F (I4/m), at 0.5 GPa by r²SCAN+D3(BJ) => lowest optical phonon at the zone centre (negative if imaginary) -76.64 cm⁻¹
orthorhombic Au$_{3}$Zn (Cmmm), constrained to the Au$_{3}$Ag lattice by HSE03 => density of states within about 0.2 eV of the Fermi level 0.216 states/eV per atom
rhombohedral MgBeZn$_{2}$S$_{4}$ (R3m) by PET-OMat-S (machine-learned potential) => formation energy -1.0 eV per atom
NbRuRhPt (Pmmm) by LDA (remark: doubtful: it includes the strain energy of another functional's geometry) => formation energy -0.5 eV per atom
Zr2S (P63/mmc), +0.75% uniaxial strain along [0001] by HSE06 => calculated band gap 0.0 eV
trigonal GeSi$_{3}$ (P3m1) by HSE06 => calculated band gap 1.0 eV
TiGeP2O (Cc, #9) by CAM-B3LYP+SOC => bulk modulus 23 GPa
Cu (R-3m) by r²SCAN+D3(BJ) => resistivity times mean free path, ρλ (in the basal plane) 6.689 10⁻¹⁶ Ω m², resistivity times mean free path, ρλ (along c) 6.948 10⁻¹⁶ Ω m²
orthorhombic Nb$_{5}$Sn (Cmmm) by PET-OMAD-S (machine-learned potential) => bulk modulus 153 GPa
monoclinic MgCdTe$_{2}$ (Pm) by PBEsol (remark: doubtful) => mean electronic relative permittivity 6.803, long-wavelength refractive index (mean over directions) 2.608
MoWOF8 (Cm) by vdW-DF-C09 => net magnetic moment 0.2 μB per atom
tetragonal SrPbMo$_{2}$O$_{8}$ (I-4) by PBEsol => volume 15 Å³ per atom
tetragonal Ag$_{4}$IClBr$_{2}$ (I-4) by WC => volume 29 Å³ per atom
rhombohedral AuSn$_{2}$Sb (R-3m), +3% biaxial strain parallel to (0001) by PBEsol (remark: without LO-TO splitting) => highest zone-center phonon frequency 121 cm⁻¹
tetragonal Ta$_{3}$Mo$_{5}$ (P-4m2) by PBEsol => elastic constant C33 437.4 GPa, elastic constant C44 89.48 GPa, Poisson's ratio (Hill average) 0.320, longitudinal speed of sound in a polycrystal 5.472 km/s, transverse speed of sound in a polycrystal 2.815 km/s, elastic Debye temperature 371.9 K
monoclinic Ba$_{2}$SeS$_{5}$ (C2) by PBEsol => formation energy -1.1 eV per atom
In2Ga4P3Sb3 (P3m1) by PBEsol => bulk modulus 58 GPa
orthorhombic TiPTe (Immm), constrained to the TiPSe lattice by HSE06 (remark: without LO-TO splitting) => highest zone-center phonon frequency 463 cm⁻¹
trigonal LaScNi$_{2}$Sn$_{2}$ (P-3m1), under +2.25% shear between [11-20] and [0001] by r2SCAN => lowest optical phonon at the zone centre (negative if imaginary) 88.47 cm⁻¹
orthorhombic Mo$_{2}$WH$_{3}$ (Cmcm) by PBEsol+DMFT => largest lasting moment of a d shell in the paramagnet 0.072 μB, largest instantaneous moment of a d shell 1.751 μB, mass enhancement of the quasiparticles 1.083
rhombohedral Ba$_{2}$SiAl (R3m) by PET-OMAD-S (machine-learned potential) => volume 35 Å³ per atom
monoclinic Li$_{2}$GeS$_{3}$ (Cc) by PBEsol => calculated band gap 2.5 eV
tetragonal ScNb$_{2}$Mn$_{3}$ (P4/mmm) by LDA (remark: doubtful: the result may owe much to the strain of another method's geometry) => density of states within about 0.2 eV of the Fermi level 0.932 states/eV per atom, spin polarisation near the Fermi level -48.31 %, largest spin moment on one atom 0.971 μB
cubic NiAl$_{2}$ (Fm-3m) by r²SCAN+rVV10 => volume 15 Å³ per atom